Calculated properties

Calculations on SiNF (space group Pca2_1) with DFT-r2SCAN yield a compression modulus of 51 GPa.
Calculations on ScZr2N3 (space group Immm) with DFT-r2SCAN yield a G of 173 GPa and a Young's modulus of elasticity of 421 GPa.